First-principles data

Calculations on the PbMgEu(101) surface (Pnma) (top layer Pb, then Eu) with r²SCAN yield a Δz of surface Pb (positive away from the slab center) of -0.03 angstrom.

Calculations on the CsBrF(110) surface (I4/mmm) (top layer CsBrF, then CsBrF) with r²SCAN+rVV10 yield a Δz of surface Cs (positive away from the slab center) of 0.01 angstrom, a Δz of surface F (positive away from the slab center) of -0.09 angstrom and a Δz of surface Br (positive away from the slab center) of 0.05 angstrom.

With r²SCAN+rVV10, we obtain for the (112) surface of PbSe2 (I4/mcm) (ending in half a plane of Pb2Se2 over Se) a Δz of surface Se (positive away from the slab center) of -0.10 angstrom and a Δz of surface Pb (positive away from the slab center) of -0.29 angstrom.

With r²SCAN, we obtain for the Al<sub>2</sub>Cs<sub>2</sub>Si<sub>3</sub>O<sub>10</sub>(010) surface (Fdd2) (top layer AlO, then O) a Δz of surface O (positive away from the slab center) of -0.17 angstrom and a Δz of surface Al (positive away from the slab center) of -0.74 angstrom.

With r²SCAN+rVV10, we obtain for the GaInMgTe<sub>4</sub>(110) surface (I-4) (top layer a half-occupied layer of MgGa, then Te) a Δz of surface Mg (positive away from the slab center) of -1.33 angstrom and a Δz of surface Ga (positive away from the slab center) of -0.50 angstrom.

Calculations on the (100) surface of Mo2MnB2 (P4/mbm) (ending in half a plane of Mn over B) with r²SCAN yield a Δz of surface Mn (positive away from the slab center) of 0.12 angstrom.

With r²SCAN, we obtain for the (121) surface of Ti5O9 (P-1) (ending in half a plane of O over half a plane of O and O) a Δz of surface O (positive away from the slab center) of -0.16 angstrom.

With r²SCAN, we obtain for the B2 IrSc(110) surface (top layer IrSc, then IrSc) a Δz of surface Sc (positive away from the slab center) of 0.08 angstrom and a Δz of surface Ir (positive away from the slab center) of -0.15 angstrom.